Crystal & Case & Method & Remark & Result \\
\hline
siloxane-terminated α-quartz SiO$_2$(0001) surface & surface O atom (bonded to Si, and to Hf of the adsorbate; 1.5 Å above the adsorbate-free surface's top heavy atom) beside the adsorbed product of the step Hf(NEtMe)4 → Hf(NEtMe)3* + NEtMe*, areal coverage of 0.70 per square nanometer & r2SCAN ΔSCF on r2SCAN+rVV10 geometries & its lab check passed, but had no case like this; the product may have lower forms & E$_B$(O 1s) (adsorbate-free surface E$_{vac}$ = 0, calibrated to one experimental line) 535.59 eV; oxygen 1s core-electron binding energy shift (ΔCEBE) from the same level in the substrate -2.72 eV; O 1s initial-state shift vs. the substrate line -1.85 eV; screening component of the substrate-referenced oxygen 1s binding-energy shift -0.87 eV \\
hydroxylated m-ZrO$_2$(001) slab with 7.5 bridge-bonded OH per nm² of surface & surface O atom (bonded to H and 2 Zr, and to Zr of the adsorbate; level with the adsorbate-free surface's top heavy atom) beside the adsorbed product of the step O-H* + ZrCp(NMe2)3 → O-Zr(C5H5)(NMe2)2* + HNMe2, areal coverage of 0.93 per square nanometer & PBEsol ΔSCF on r2SCAN+rVV10 geometries & its lab check passed, but had no case like this; the product may have lower forms & E$_B$(O 1s) (adsorbate-free surface E$_{vac}$ = 0, calibrated to one experimental line) 536.95 eV; oxygen 1s core-electron binding energy shift (ΔCEBE) from the same level in the substrate 1.82 eV \\
hydroxylated m-HfO$_2$($\bar{1}$11) slab with 2.3 singly coordinated and 2.3 bridge-bonded OH groups per nm² of surface & surface O atom (bonded to H and Hf, and to Ga of the adsorbate; 0.1 Å above the adsorbate-free surface's top heavy atom) beside the adsorbed product of the step O-GaEt2* + H2O → O-GaEt(OH)* + C2H6 (earlier: GaEt3 binds at O-H and loses Et as C2H6), areal coverage of 0.76 per square nanometer & PBEsol ΔSCF on r2SCAN+rVV10 geometries & its lab check passed, but had no case like this; the product may have lower forms & E$_B$(O 1s) (adsorbate-free surface E$_{vac}$ = 0, calibrated to one experimental line) 537.33 eV; oxygen 1s core-electron binding energy shift (ΔCEBE) from the same level in the substrate 1.98 eV \\
hydroxylated wurtzite ZnO(10$\bar{1}$0) with 3.0 terminal OH, 3.0 bridging OH and 3.0 H$_2$O per nm² & surface O atom (bonded to H and 3 Zn; donating an H bond to O; 1.6 Å below the adsorbate-free surface's top heavy atom) beside reacted MoF6 (turned into F6MoO (with O from the slab, on Zn)), areal coverage of 0.75 per square nanometer & PBEsol ΔSCF on r2SCAN+rVV10 geometries & its lab check passed, but had no case like this; other products may be lower & E$_B$(O 1s) (adsorbate-free surface E$_{vac}$ = 0, calibrated to one experimental line) 537.02 eV; oxygen 1s core-electron binding energy shift (ΔCEBE) from the same level in the substrate 1.97 eV \\